{"compound": "gaseous Sn(dmamp)2", "system": "name: bis(1-dimethylamino-2-methyl-2-propoxo)tin", "method": "B2GP-PLYP-D3(BJ)//ωB97X-D3(BJ)", "remark": "not checked against measurements; the ion is at best metastable", "adiabatic electron affinity (anion optimises to a rearranged structure) [eV]": -0.30, "VDE of the anion after isomerisation [eV]": 1.00}
{"compound": "gaseous TaCl4(NCMe)", "system": "name: (acetonitrile)tetrachlorotantalum", "method": "ωB97M-V//ωB97X-D3(BJ)", "remark": "not checked against measurements", "EA_ad [eV]": 1.64}
{"compound": "gaseous AsI2", "system": "name: arsenic diiodide", "method": "B2GP-PLYP-D3(BJ)//ωB97X-D3(BJ)", "remark": "not checked against measurements; a ground state's spin is unsure", "EA_ad [eV]": 2.01}
{"compound": "gaseous CrH", "system": "name: chromium monohydride", "method": "ωB97M-V//ωB97X-D3(BJ)", "remark": "not checked against measurements; a ground state's spin is unsure; spin-contaminated", "EA_ad [eV]": 0.46, "vertical detachment energy of the anion [eV]": 0.48}
{"compound": "gaseous CH2C", "method": "ωB97M-V//ωB97X-D3(BJ)", "remark": "not checked against measurements", "EA_ad [eV]": 0.42}
{"compound": "gaseous F2", "system": "name: fluorine", "method": "r2SCAN-D4//ωB97X-D3(BJ)", "remark": "not checked against measurements", "adiabatic electron affinity EA_ad (pronounced bond stretching in the anion) [eV]": 3.55, "anion vertical detachment energy (anion greatly stretched) [eV]": 4.87}
{"compound": "gaseous Al(nPr)Cl2", "system": "name: dichloro(propyl)aluminium", "method": "r2SCAN-D4//ωB97X-D3(BJ)", "remark": "not checked against measurements", "EA_ad [eV]": 0.98, "vertical detachment energy of the anion [eV]": 2.02}
{"compound": "gaseous SnH3(OMe)", "system": "name: trihydrido(methoxo)tin", "method": "ωB97M-V//ωB97X-D3(BJ)", "remark": "not checked against measurements; the ion is at best metastable", "EA_ad [eV]": -0.01, "vertical detachment energy of the anion [eV]": 1.58}
{"compound": "gaseous AlMe2(NH2)", "system": "name: amidodimethylaluminium", "method": "CCSD(T)//ωB97X-D3(BJ)", "remark": "not checked against measurements; more diffuse functions might bind the anion more; the ion is at best metastable", "EA_ad [eV]": -0.26, "vertical detachment energy of the anion [eV]": 0.29}
{"compound": "gaseous Hf(NMe2)3", "system": "name: tris(dimethylamido)hafnium", "method": "r2SCAN-D4//ωB97X-D3(BJ)", "remark": "not checked against measurements; more diffuse functions might bind the anion more", "EA_ad [eV]": 0.08, "vertical detachment energy of the anion [eV]": 0.11}
{"compound": "gaseous AlMe(OMe)2", "system": "name: dimethoxo(methyl)aluminium", "method": "CCSD(T)//ωB97X-D3(BJ)", "remark": "not checked against measurements; the ion is at best metastable", "EA_ad [eV]": -0.03, "vertical detachment energy of the anion [eV]": 0.92}
{"compound": "gaseous Ni(CO)2(NCMe)", "system": "name: (acetonitrile)dicarbonylnickel", "method": "r2SCAN-D4//ωB97X-D3(BJ)", "remark": "not checked against measurements", "EA_ad [eV]": 0.62, "vertical detachment energy of the anion [eV]": 1.37}